Relaxed structures from a DFT study of Hf on Al's site next to Zn on Al's site in Al2O3 (R-3c)

They can include metastable forms, forms that only their symmetry keeps from distorting, and reference structures, such as a clean host or a free molecule. Many lattices were held, and may come from another functional. Learned potentials proposed many of the starting structures, and made any amorphous part.

A supercell with the defect (74 Al, 1 Hf, 114 O and 1 Zn atoms, charge -1, net moment 1 μB), relaxed in HSE06:
190
Lattice="4.7596 10.9917 -4.3321 7.1393 -9.6178 -4.3321 -11.8989 -1.374 -4.3321" pbc="T T T"
Al -0.002 -0.007 -11.091
Al 0.011 -2.762 -10.609
Al -2.373 1.375 -10.588
Al 2.38 1.375 -10.594
O -3.114 -5.385 -9.75
O -0.917 -4.139 -9.774
O -3.099 -2.865 -9.77
O 1.657 -2.864 -9.755
O -0.704 -1.278 -9.811
O -3.309 0 -9.764
O 1.478 -0.008 -9.758
O -0.704 1.278 -9.778
O 1.657 2.855 -9.75
O -0.919 4.136 -9.78
O 4.036 -1.26 -9.749
O 6.214 0.005 -9.742
O 4.026 1.262 -9.747
O -3.107 2.853 -9.738
O -3.122 5.376 -9.744
Al -4.764 -5.498 -8.906
Al 0.004 -5.493 -8.911
Al -2.348 -1.377 -8.95
Al 2.396 -1.388 -8.906
Al 7.138 -1.374 -8.907
Al -4.782 2.741 -8.896
Al 4.756 2.746 -8.901
Al 0.009 2.774 -8.91
Al -2.408 6.864 -8.903
Al 0.061 0.003 -8.465
Al -4.76 -8.243 -8.424
Al -2.378 -4.138 -8.438
Al 2.387 -4.126 -8.425
Al -4.797 -0.009 -8.45
Al 4.762 0.002 -8.42
Al 9.52 -0.002 -8.432
Al -2.378 4.143 -8.431
Al 2.389 4.118 -8.421
Al -4.762 8.247 -8.424
O -3.928 -1.429 -7.675
O -1.552 -0.173 -7.739
O -3.836 -9.621 -7.588
O -6.411 -8.357 -7.586
O -1.661 -8.354 -7.578
O -4.03 -6.763 -7.586
O 0.721 -6.753 -7.572
O -6.223 -5.501 -7.595
O -1.459 -5.503 -7.583
O -4.04 -4.249 -7.593
O 0.739 -4.245 -7.587
O 5.496 -4.226 -7.578
O -1.604 -2.695 -7.632
O -6.436 -2.644 -7.584
O 3.129 -2.638 -7.592
O 7.867 -2.634 -7.584
O 0.961 -1.387 -7.601
O 5.683 -1.374 -7.585
O 10.443 -1.381 -7.601
O -6.437 -0.116 -7.585
O 3.12 -0.11 -7.579
O 7.868 -0.11 -7.587
O -4.19 1.49 -7.614
O 0.746 1.485 -7.586
O 5.486 1.487 -7.591
O 10.247 1.485 -7.592
O 3.308 2.745 -7.581
O 8.062 2.749 -7.583
O -6.259 2.775 -7.576
O -1.355 2.886 -7.626
O -4.027 4.008 -7.582
O 0.776 4.027 -7.575
O 5.483 4.015 -7.579
O -6.408 5.61 -7.59
O -1.656 5.623 -7.577
O 3.116 5.609 -7.583
O -3.845 6.869 -7.583
O -6.405 8.131 -7.6
O -1.666 8.135 -7.575
O -4.031 9.73 -7.579
O 3.298 -5.467 -7.542
O 0.912 6.849 -7.542
Zn -2.375 1.417 -6.953
Al -7.134 -6.872 -6.739
Al -2.387 -6.869 -6.735
Al 2.375 -6.855 -6.724
Al -4.8 -2.777 -6.743
Al 0.043 -2.762 -6.748
Al 4.767 -2.748 -6.739
Al 9.52 -2.746 -6.748
Al -7.139 1.387 -6.738
Al 2.382 1.374 -6.733
Al 7.135 1.379 -6.748
Al -4.757 5.484 -6.737
Al -0.001 5.475 -6.731
Al 4.759 5.497 -6.735
Al -2.387 9.618 -6.729
Al -4.762 -5.492 -6.261
Al -0.003 -5.498 -6.258
Al 4.762 -5.5 -6.253
Al -7.148 -1.366 -6.26
Al 2.39 -1.379 -6.257
Al 7.14 -1.37 -6.261
Al -9.527 2.75 -6.259
Al -0.017 2.73 -6.252
Al 4.754 2.753 -6.263
Al -2.375 6.871 -6.259
Al 2.369 6.87 -6.253
Al 7.136 6.864 -6.258
Al 2.384 -9.603 -6.231
Al -4.736 2.732 -6.238
Hf -2.419 -1.289 -6.149
O 4.033 -9.732 -5.408
O 1.641 -8.13 -5.391
O 6.411 -8.135 -5.414
O -0.921 -6.872 -5.412
O 3.836 -6.862 -5.396
O -3.107 -5.628 -5.417
O 1.646 -5.614 -5.405
O 6.414 -5.609 -5.411
O -5.561 -4.041 -5.427
O -0.721 -4.012 -5.415
O 4.049 -4.013 -5.407
O -3.437 -2.935 -5.376
O 1.523 -2.791 -5.43
O -8.072 -2.742 -5.411
O 6.222 -2.743 -5.418
O -10.249 -1.486 -5.404
O -5.504 -1.486 -5.409
O -0.496 -1.498 -5.378
O 4.036 -1.49 -5.418
O -7.882 0.114 -5.413
O 1.693 0.12 -5.406
O 6.385 0.115 -5.444
O -10.443 1.376 -5.412
O -5.726 1.39 -5.394
O -0.874 1.377 -5.352
O 3.844 1.382 -5.413
O -7.889 2.644 -5.407
O 1.656 2.638 -5.412
O 6.392 2.637 -5.444
O -5.49 4.237 -5.416
O -0.72 4.242 -5.406
O 4.021 4.237 -5.421
O -3.301 5.513 -5.411
O 1.462 5.498 -5.399
O 6.211 5.494 -5.416
O -0.732 6.761 -5.408
O 4.028 6.76 -5.421
O 6.414 8.348 -5.414
O 1.65 8.358 -5.414
O 3.836 9.615 -5.419
O -3.255 0.237 -5.255
O -3.152 2.725 -5.335
Al 4.759 -8.241 -4.573
Al -2.374 -4.15 -4.558
Al 2.4 -4.138 -4.572
Al -9.526 -0.001 -4.574
Al 4.749 -0.004 -4.576
Al -2.378 4.149 -4.562
Al 2.376 4.121 -4.574
Al 4.761 8.245 -4.582
Al -4.849 0.02 -4.503
Al 0.052 0.03 -4.546
Al 2.375 -6.875 -4.084
Al -4.784 -2.788 -4.077
Al 4.755 -2.754 -4.095
Al 0.035 -2.744 -4.087
Al -7.167 1.395 -4.09
Al -2.403 1.43 -4.133
Al 2.396 1.383 -4.088
Al 0.005 5.497 -4.091
Al 4.748 5.501 -4.091
O -1.651 -2.859 -3.261
O -1.457 -0.002 -3.257
O 3.097 5.386 -3.255
O 3.109 -5.39 -3.245
O 0.929 -4.125 -3.245
O 3.114 -2.867 -3.241
O -4.059 -1.282 -3.231
O 0.754 -1.263 -3.214
O -6.248 0.011 -3.233
O 3.299 -0.001 -3.246
O -4.058 1.279 -3.179
O 0.756 1.263 -3.224
O -1.651 2.875 -3.227
O 3.108 2.866 -3.245
O 0.921 4.12 -3.243
Al -2.386 -1.368 -2.42
Al 2.389 -1.377 -2.397
Al -0.002 2.745 -2.405
Al 0.001 -0.006 -1.922
